Computed values

MS0 predicts that the (10-10) surface of LaRhIn in P-62m (19.6 Å film) has a DOS within ~0.2 eV of E_F of 0.681 states/eV per atom.
PBEsol predicts that the (001) surface of α-TeVO4 in P21/c (6.0 Å film) has an ionization potential (IP) of 4.25 eV.